MgTiF6 (magnesium fluorotitanate) (Fm-3m) / PBEsol (remark: doubtful) / mean electron effective mass: 5.79 m_e
BeCu2Br4 (I-42m) / PBEsol / volume: 22.9 Å³/atom
InAl2N3 (P-3m1), under 12 GPa / rev-vdW-DF2 / volume: 9.4 Å³/atom
CsRbMg3SiAs4 (P2), +1.5% shear deformation between [010] and [100] / PBEsol / lowest optical phonon at the zone centre (negative if imaginary): 41.33 cm⁻¹
InAlPSb (Pmm2), on the lattice of InGaPSb / r2SCAN (remark: without LO-TO splitting) / highest zone-center phonon frequency: 383 cm-1
In7Pb2 (P-31m) / r2SCAN / density: 8.168 g/cm³ / mean distance to the nearest neighbour: 3.311 Å / lattice constant a: 5.943 Å / lattice constant c: 8.097 Å / mean distance from Pb to its 12 nearest neighbours: 3.407 Å
Ba2La2O5 (C2/m) / MACE-MPA-0 (machine-learned potential) (remark: without LO-TO splitting) / highest zone-center phonon frequency: 448 cm-1
LiScAuAl (F-43m) / PBEsol / formation energy: -0.68 eV/atom